Simulation summary

Compound; Symmetry; Theory; Remark; ΔEf [eV per atom]; observed
orthorhombic MgHg₂SSe₂; Cmc2₁, no. 36; rev-vdW-DF2; doubtful: it includes the strain energy of another functional's geometry; -0.5; -
tetragonal Ag₂ZnI₄ (silver tetraiodozincate); P4̄2m, no. 111; TM; -; -0.5; -
VC; Cmcm; GGA-PBEsol; -; -0.1; VC (B1, Fm-3m): formation enthalpy -105.1 kJ/mol (298 K)
tetragonal AgCuTlInS₄; I4̄, no. 82; GGA-PBEsol; -; -0.3; -